First-principles data

Within transition-state theory on rev-vdW-DF2//r²SCAN+rVV10 (no better than guessing on published processes), the initial uptake of bis(2,4-dimethylpentadienyl)ruthenium after the inhibitor aniline (100 Pa; a full layer wherever it stays) on bare Ru(0001) versus amorphous Si₃N₄ with 4.3 NH₂ and 4.3 NH per nm² (precursor at 10 Pa) (remark: this method missed its lab check on sticking probabilities; first steps on ideal surfaces, not a film's selectivity; one patch of a glass that a learned potential made; the slab has a lower form; this approach missed its lab check on selectivity; uptake on Ru(0001) may be too high) is found to have a log10[uptake rate on Ru(0001) / uptake rate on Si₃N₄] at 150 °C of 5.9, a log10[uptake rate on Ru(0001) / uptake rate on Si₃N₄] at 250 °C of 3.2 and a log10[uptake rate on Ru(0001) / uptake rate on Si₃N₄] at 350 °C of 2.2.